According to r2SCAN with half a core hole, an O atom (of a hydroxyl; neighbours Ga at 1.86 Å (which has 4 O), Zn at 2.04 Å (4 O), Zn at 2.48 Å (5 O); H at 0.985 Å; 0.99 Å from the defect) at interstitial H (charge +1; as a hydroxyl; nearest metals Zn at 2.3 Å, Ga at 2.5 Å, Zn at 2.6 Å, Ga at 2.7 Å and Zn at 3.4 Å) in amorphous InGaZnO4 (1 eV broadening, energy scale calibrated to ZnO's measured peak) (remark: such values missed their lab check; a learned potential made the glass) has an oxygen K-edge XAS onset (0.25 Mb cross-section threshold) of 534.17 eV, a normalized first moment of the O K-edge XAS spectrum over 528–548 eV of 540.51 eV, a X-ray absorption peak energy E<sub>p</sub> (O K edge, 1st of 2 peaks) of 535.9 eV and an energy of the 2nd of 2 peaks in the O K-edge XANES of 539.6 eV.